Relaxed structures from a DFT study of Hf(NMe2)4 adsorbed on bare TiN(111), ending in Ti

They can include metastable forms and reference structures, such as a clean host or a free molecule. Learned potentials proposed many of the starting structures, and made any amorphous part.

A slab (C8H24HfN61O19Ti76, net moment 4.1 μB), relaxed in rev-vdW-DF2 with the first 76 atoms held:
189
Lattice="13.0385 0 0 -6.5193 11.2917 0 0 0 32.0448" pbc="T T F"
O 1.715 0.198 5.007
O 6.863 0.792 5.007
O 12.009 1.387 5.007
O 4.118 1.981 5.007
O 9.264 2.576 5.007
O 1.373 3.169 5.007
O 6.519 3.764 5.007
O -1.373 4.358 5.007
O 3.774 4.953 5.007
O 8.921 5.547 5.007
O 1.029 6.142 5.007
O 6.177 6.735 5.007
O -1.715 7.329 5.007
O 3.431 7.924 5.007
O -4.46 8.518 5.007
O 0.686 9.113 5.007
O 5.833 9.707 5.007
O -2.059 10.301 5.007
O 3.088 10.895 5.007
Ti 3.431 0.397 5.958
Ti 8.578 0.99 5.958
Ti 0.686 1.585 5.958
Ti 5.833 2.179 5.958
Ti 10.979 2.773 5.958
Ti 3.088 3.368 5.958
Ti 8.234 3.962 5.958
Ti 0.344 4.556 5.958
Ti 5.49 5.15 5.958
Ti -2.401 5.745 5.958
Ti 2.745 6.339 5.958
Ti 7.892 6.934 5.958
Ti 0 7.527 5.958
Ti 5.147 8.122 5.958
Ti -2.745 8.716 5.958
Ti 2.401 9.311 5.958
Ti -5.49 9.905 5.958
Ti -0.344 10.5 5.958
Ti 4.804 11.094 5.958
N 0 0 7.18
N 5.147 0.595 7.18
N 10.293 1.189 7.18
N 2.401 1.782 7.18
N 7.549 2.377 7.18
N -0.344 2.971 7.18
N 4.804 3.566 7.18
N 9.951 4.16 7.18
N 2.059 4.755 7.18
N 7.205 5.348 7.18
N -0.686 5.943 7.18
N 4.46 6.537 7.18
N -3.431 7.132 7.18
N 1.715 7.726 7.18
N 6.863 8.321 7.18
N -1.029 8.915 7.18
N 4.118 9.508 7.18
N -3.774 10.103 7.18
N 1.373 10.697 7.18
Ti 1.715 0.198 8.401
Ti 6.863 0.792 8.401
Ti 12.009 1.387 8.401
Ti 4.118 1.981 8.401
Ti 9.264 2.576 8.401
Ti 1.373 3.169 8.401
Ti 6.519 3.764 8.401
Ti -1.373 4.358 8.401
Ti 3.774 4.953 8.401
Ti 8.921 5.547 8.401
Ti 1.029 6.142 8.401
Ti 6.177 6.735 8.401
Ti -1.715 7.329 8.401
Ti 3.431 7.924 8.401
Ti -4.46 8.518 8.401
Ti 0.686 9.113 8.401
Ti 5.833 9.707 8.401
Ti -2.059 10.301 8.401
Ti 3.088 10.895 8.401
N 3.428 0.4 9.639
N 8.58 0.996 9.634
N 0.687 1.588 9.642
N 5.833 2.178 9.636
N 10.985 2.776 9.64
N 3.087 3.367 9.641
N 8.238 3.963 9.638
N 0.345 4.559 9.644
N 5.49 5.147 9.634
N -2.399 5.745 9.635
N 2.743 6.341 9.639
N 7.888 6.934 9.636
N -0.007 7.528 9.641
N 5.146 8.123 9.636
N -2.745 8.719 9.638
N 2.398 9.312 9.636
N -5.494 9.904 9.64
N -0.345 10.498 9.642
N 4.807 11.1 9.637
Ti 0 0.016 10.878
Ti 5.144 0.596 10.88
Ti 10.3 1.188 10.883
Ti 2.401 1.785 10.891
Ti 7.549 2.379 10.877
Ti -0.337 2.981 10.893
Ti 4.801 3.567 10.883
Ti 9.958 4.166 10.883
Ti 2.067 4.744 10.886
Ti 7.203 5.347 10.87
Ti -0.695 5.944 10.883
Ti 4.463 6.539 10.863
Ti -3.441 7.129 10.864
Ti 1.699 7.734 10.866
Ti 6.852 8.312 10.886
Ti -1.033 8.913 10.89
Ti 4.12 9.514 10.862
Ti -3.774 10.109 10.876
Ti 1.373 10.714 10.869
N 1.709 0.201 12.12
N 6.856 0.794 12.109
N 12.007 1.378 12.126
N 4.112 1.986 12.124
N 9.266 2.575 12.107
N 1.377 3.17 12.13
N 6.523 3.763 12.107
N -1.364 4.347 12.113
N 3.789 4.941 12.096
N 8.912 5.539 12.096
N 1.036 6.15 12.095
N 6.176 6.719 12.096
N -1.715 7.337 12.111
N 3.425 7.948 12.073
N -4.467 8.522 12.094
N 0.659 9.107 12.094
N 5.832 9.712 12.104
N -2.056 10.312 12.107
N 3.097 10.916 12.085
Ti 3.428 0.389 13.219
Ti 8.568 0.987 13.211
Ti 0.677 1.588 13.223
Ti 5.833 2.18 13.222
Ti 10.976 2.754 13.207
Ti 3.083 3.393 13.232
Ti 8.242 3.962 13.214
Ti 0.342 4.614 13.24
Ti 5.504 5.144 13.181
Ti -2.378 5.766 13.211
Ti 2.803 6.366 13.202
Ti 7.917 6.931 13.196
Ti 5.095 8.103 13.236
Ti -2.765 8.71 13.198
Ti 2.381 9.348 13.17
Ti -5.499 9.899 13.202
Ti -0.337 10.492 13.204
Ti 4.782 11.044 13.225
Ti 0.008 7.469 13.358
H 1.731 7.728 14.091
H -3.436 7.134 14.191
C -0.758 5.849 14.866
C 3.87 8.939 14.936
N 3.938 7.449 14.991
H 2.806 9.318 15.115
H -0.197 4.922 15.239
H -1.818 5.644 15.226
N -0.253 7.07 15.485
H 4.423 9.415 15.761
H 5.053 5.878 15.909
H -2.197 7.847 15.886
Hf 1.845 6.863 16.004
C 4.844 6.948 16.066
H 5.806 7.488 16.057
H 3.531 4.094 16.187
C -1.204 7.763 16.366
H 1.226 9.943 16.36
H 2.143 3.068 16.62
H -0.844 8.777 16.576
C 2.738 3.947 16.938
N 1.908 5.133 17.055
H 4.388 7.082 17.07
H -1.336 7.221 17.323
C 1.563 9.686 17.377
N 1.892 8.272 17.496
H 2.436 10.329 17.612
H 0.15 4.109 17.683
H 3.22 3.7 17.906
C 0.82 4.931 18.005
H 0.208 5.843 18.114
H 0.752 9.966 18.079
C 2.253 7.961 18.875
H 1.206 4.675 19.01
H 2.519 6.901 18.985
H 3.122 8.566 19.202
H 1.421 8.188 19.571

A slab (C8H24HfN61O19Ti76, net moment 3.6 μB), relaxed in vdW-DF2 with the first 76 atoms held:
189
Lattice="13.3432 0 0 -6.6716 11.5556 0 0 0 32.7936" pbc="T T F"
O 1.756 0.203 5.124
O 7.023 0.811 5.124
O 12.289 1.419 5.124
O 4.214 2.027 5.124
O 9.48 2.636 5.124
O 1.405 3.243 5.124
O 6.671 3.852 5.124
O -1.405 4.46 5.124
O 3.862 5.069 5.124
O 9.13 5.676 5.124
O 1.054 6.285 5.124
O 6.321 6.893 5.124
O -1.756 7.5 5.124
O 3.511 8.109 5.124
O -4.564 8.717 5.124
O 0.702 9.326 5.124
O 5.97 9.933 5.124
O -2.107 10.542 5.124
O 3.16 11.15 5.124
Ti 3.511 0.406 6.098
Ti 8.778 1.014 6.098
Ti 0.702 1.622 6.098
Ti 5.97 2.23 6.098
Ti 11.236 2.838 6.098
Ti 3.16 3.446 6.098
Ti 8.427 4.055 6.098
Ti 0.351 4.663 6.098
Ti 5.618 5.271 6.098
Ti -2.457 5.879 6.098
Ti 2.809 6.487 6.098
Ti 8.076 7.096 6.098
Ti 0 7.703 6.098
Ti 5.267 8.312 6.098
Ti -2.809 8.92 6.098
Ti 2.458 9.529 6.098
Ti -5.618 10.136 6.098
Ti -0.352 10.745 6.098
Ti 4.916 11.353 6.098
N 0 0 7.348
N 5.268 0.609 7.348
N 10.534 1.216 7.348
N 2.458 1.824 7.348
N 7.725 2.433 7.348
N -0.352 3.041 7.348
N 4.916 3.649 7.348
N 10.183 4.257 7.348
N 2.107 4.866 7.348
N 7.373 5.473 7.348
N -0.702 6.082 7.348
N 4.564 6.69 7.348
N -3.511 7.299 7.348
N 1.756 7.906 7.348
N 7.023 8.515 7.348
N -1.054 9.123 7.348
N 4.214 9.73 7.348
N -3.862 10.339 7.348
N 1.405 10.947 7.348
Ti 1.756 0.203 8.597
Ti 7.023 0.811 8.597
Ti 12.289 1.419 8.597
Ti 4.214 2.027 8.597
Ti 9.48 2.636 8.597
Ti 1.405 3.243 8.597
Ti 6.671 3.852 8.597
Ti -1.405 4.46 8.597
Ti 3.862 5.069 8.597
Ti 9.13 5.676 8.597
Ti 1.054 6.285 8.597
Ti 6.321 6.893 8.597
Ti -1.756 7.5 8.597
Ti 3.511 8.109 8.597
Ti -4.564 8.717 8.597
Ti 0.702 9.326 8.597
Ti 5.97 9.933 8.597
Ti -2.107 10.542 8.597
Ti 3.16 11.15 8.597
N 3.508 0.408 9.859
N 8.78 1.018 9.854
N 0.703 1.626 9.864
N 5.969 2.229 9.856
N 11.242 2.841 9.861
N 3.158 3.448 9.862
N 8.431 4.056 9.858
N 0.353 4.667 9.868
N 5.618 5.269 9.856
N -2.453 5.88 9.86
N 2.808 6.491 9.864
N 8.073 7.097 9.858
N -0.004 7.702 9.867
N 5.264 8.312 9.861
N -2.808 8.921 9.86
N 2.454 9.527 9.861
N -5.623 10.134 9.861
N -0.353 10.742 9.863
N 4.918 11.356 9.859
Ti 0 0.019 11.123
Ti 5.263 0.607 11.129
Ti 10.539 1.212 11.133
Ti 2.457 1.826 11.141
Ti 7.724 2.436 11.124
Ti -0.345 3.056 11.145
Ti 4.911 3.65 11.13
Ti 10.192 4.265 11.133
Ti 2.117 4.856 11.137
Ti 7.375 5.472 11.12
Ti -0.709 6.085 11.145
Ti 4.567 6.693 11.121
Ti -3.522 7.294 11.113
Ti 1.738 7.912 11.127
Ti 7.01 8.505 11.142
Ti -1.052 9.117 11.146
Ti 4.217 9.731 11.121
Ti -3.864 10.344 11.121
Ti 1.407 10.966 11.114
N 1.75 0.206 12.398
N 7.014 0.813 12.385
N 12.29 1.415 12.402
N 4.208 2.03 12.402
N 9.483 2.635 12.383
N 1.411 3.243 12.408
N 6.676 3.848 12.383
N -1.395 4.449 12.403
N 3.877 5.056 12.38
N 9.12 5.668 12.378
N 1.063 6.292 12.385
N 6.319 6.876 12.379
N -1.755 7.506 12.403
N 3.507 8.136 12.37
N -4.574 8.722 12.375
N 0.676 9.321 12.374
N 5.966 9.937 12.39
N -2.105 10.553 12.385
N 3.171 11.171 12.369
Ti 3.506 0.397 13.524
Ti 8.762 1.012 13.516
Ti 0.694 1.624 13.528
Ti 5.968 2.229 13.528
Ti 11.227 2.813 13.509
Ti 3.157 3.469 13.533
Ti 8.435 4.05 13.521
Ti 5.642 5.253 13.479
Ti -2.444 5.892 13.523
Ti 2.87 6.509 13.524
Ti 8.095 7.093 13.503
Ti -2.832 8.92 13.499
Ti 2.421 9.585 13.48
Ti -5.63 10.136 13.504
Ti -0.346 10.737 13.506
Ti 4.903 11.317 13.528
Ti 0.361 4.713 13.553
Ti 5.215 8.288 13.574
Ti 0.004 7.653 13.697
H 1.772 7.917 14.434
H -3.521 7.312 14.485
C -0.769 5.965 15.246
C 3.987 9.218 15.292
N 4.05 7.71 15.41
H 2.943 9.589 15.466
H -0.215 5.061 15.621
H -1.811 5.776 15.603
N -0.25 7.212 15.858
H 4.553 9.715 16.083
H -2.205 7.95 16.334
H 5.157 6.188 16.43
Hf 1.894 7.072 16.407
H 5.976 7.753 16.396
C 5.002 7.266 16.499
H 3.702 4.374 16.674
H 1.208 10.174 16.736
C -1.212 7.878 16.787
H -0.868 8.885 17.01
H 2.393 3.284 17.14
C 2.933 4.198 17.427
N 2.019 5.349 17.522
H 4.603 7.516 17.491
H -1.306 7.315 17.725
C 1.547 9.951 17.75
N 1.911 8.528 17.898
H 2.402 10.608 17.969
H 0.34 4.222 18.211
H 3.427 4.012 18.392
H 0.736 10.222 18.442
C 0.949 5.087 18.508
H 0.285 5.949 18.61
C 2.287 8.259 19.302
H 2.582 7.219 19.434
H 1.372 4.877 19.5
H 3.131 8.894 19.607
H 1.452 8.476 19.985
